Calculated properties

r2SCAN predicts that Mg2InIrO6 [R3] has a 2p orbital population per O atom (occupied states) of 5.1 and an occupied O 2p band centre relative to the VBM of -3.63 eV.